{"compound": "HfS", "space_group": "No. 186", "method": "MS1", "remark": "doubtful: the gap is so narrow that the bands may be crossed or inverted", "theoretical E_gap [eV]": 0.02}
{"compound": "Ag6As2O6SeS", "space_group": "R3", "method": "AM05", "theoretical E_gap [eV]": 0.53}
{"compound": "AcInSe2", "space_group": "P21/m", "system": "on the lattice of AcInTe2", "method": "r2SCANh", "theoretical E_gap [eV]": 2.11}
{"compound": "CBrN", "space_group": "No. 59", "method": "HSE06+D3", "theoretical E_gap [eV]": 6.49}
{"compound": "GeSn2Se2Te", "space_group": "No. 156", "method": "hybrid DFT (HSE06)", "theoretical E_gap [eV]": 0.58}
{"compound": "Zr2Co2NiPd", "space_group": "No. 12", "method": "optB86b-vdW", "theoretical E_gap [eV]": 0.00}
{"compound": "Sc4AsSe3", "space_group": "No. 65", "method": "vdW-DF2", "theoretical E_gap [eV]": 0.00}
{"compound": "Sn7Se2Te5", "space_group": "No. 12", "method": "hybrid DFT (HSE06)", "theoretical E_gap [eV]": 0.00}
{"compound": "CuGeP2", "space_group": "I-42d", "system": "+1% biaxial strain in the (001) plane", "method": "hybrid DFT (HSE06)", "theoretical E_gap [eV]": 0.00}
{"compound": "MgSn3O4", "space_group": "No. 25", "method": "evGW@r2SCAN", "theoretical E_gap [eV]": 1.18}
{"compound": "Na2ZnGeSeS3", "space_group": "Cm", "system": "on the lattice of Na2ZnSnSeS3", "method": "DFT (PBEsol)", "theoretical E_gap [eV]": 0.88}
{"compound": "Na2MgZrSe4", "space_group": "No. 10", "system": "+0.5% biaxial strain in the (010) plane", "method": "rSCAN", "theoretical E_gap [eV]": 0.99}